Computed values

* W3N2 (space group #166), (10-11) facet: DFT-r2SCAN E_surf 2.22 J/m2
* Fe7Co2 (space group P-3m1), (10-10) surface: DFT-r2SCAN E_surf 2.77 J/m2
* TiMo2 (space group #164), (0001) facet: DFT-r2SCAN E_surf 2.73 J/m2
* Ti3Ru3AsP2 (space group P-62m), (11-21) surface: r²SCAN+rVV10 E_surf 1.95 J/m2
* TbNiSi2 (space group #63), (001) facet, no spin: DFT-r2SCAN E_surf 1.50 J/m2
* Cs4Te2Se3S (space group #1), (1-11) facet: r²SCAN+rVV10 E_surf 0.28 J/m2
* Be2GeSiN4 (space group #82), (100) facet: r²SCAN+rVV10 E_surf 4.03 J/m2
* Bi4PdTe3 (space group #160), (11-20) facet: r²SCAN+rVV10 E_surf 0.49 J/m2
* CuPt2O3 (space group Cccm), (311) surface: r²SCAN+rVV10 E_surf 1.50 J/m2
* HfTe (space group #129), (001) facet: r²SCAN+D4 E_surf 0.20 J/m2
* MoAl2 (space group P6222), (11-21) surface: DFT-r2SCAN E_surf 1.60 J/m2
* IrZnGa2 (space group P42/mnm), (111) surface: DFT-r2SCAN E_surf 1.28 J/m2